DFT results

With ωB97M-V/SMD//B3LYP-D4 with no outer waters, we obtain for the [WO$_{2}$F(OH)$_{3}$]³⁻ trianion in the aqueous phase (distorted octahedral, doublet) a Wiberg index W_W–F of 0.34, a min. Wiberg BO for W–O(oxo) of 1.23, a largest W=O Wiberg bond index of 1.43, a minimum W–OH Wiberg bond order of 0.41 and a max. WBI(W–OH) of 0.53.